## α-gallium nitride, Si-vacancy pair (SiGa–VGa), charge -1, spin 1/2, about C1 symmetry, nucleus: Ga with 4 N at 1.94 to 1.96 Å, 4.74 Å from the atom with the most spin
r2SCAN on HSE06 geometries results
quadrupole coupling eQVzz/h of ⁶⁹Ga: 3.01 MHz
net spin on the atom (in its Voronoi cell): 0.003 electrons